Computed values

| Compound | Case | Functional | Remark | Result |
|---|---|---|---|---|
| AlH(N(CH3)3) adsorbed on Al/Ir-terminated IrAl(110) | - | r²SCAN+rVV10//rev-vdW-DF2 | the same calculation in rev-vdW-DF2 missed its lab check; a bond is so stretched that an adsorbate may be little more than its pieces | ΔE_f [Al(s), CH4(g), NH3(g), H2(g) reference] -0.26 eV |
| the reaction cyclo[CH(SiI2)CHCHCHCH]* → cyclo[CH(SiI)CHCHCHCH]* + I* on Si-terminated TaSi2(10-12) | - | optB88-vdW//rev-vdW-DF2 | not checked against measurements; the surface itself rearranges | reaction energy with each species adsorbed separately -0.41 eV |
| trimethyl(pyrrolidino)silane adsorbed on Ru(0001), with a full layer of H in fcc hollows | not dissociated, surface concentration 0.99E14 cm-2 | vdW-DF2 | not checked against measurements | energy of adsorption, negative when adsorption is favorable -0.65 eV |
| clean Pt(111) | reaction Mo(NMe2)4 → C8H23MoN4* + H* (by C-H scission; Mo(NMe2)4 = tetrakis(dimethylamido)molybdenum), surface cell area 1.07 nm² | rev-vdW-DF2//r²SCAN+rVV10 | r2SCAN+rVV10 missed its lab check on barriers; its electronic state is in doubt | transition-state level, with the zero of energy at the separated reactants -2.71 eV |